With r2SCAN+rVV10//rev-vdW-DF2, we obtain for SiH2I2 adsorbed on Mo(111) (remark: the same calculation in rev-vdW-DF2 missed its lab check on binding energies; some starts fell apart, so it may be short-lived) a harmonic free energy of adsorption at 10 Pa and 200 °C of -0.17 eV, a harmonic free energy of adsorption at 10 Pa and 300 °C of 0.08 eV and a harmonic free energy of adsorption at 10 Pa and 400 °C of 0.33 eV.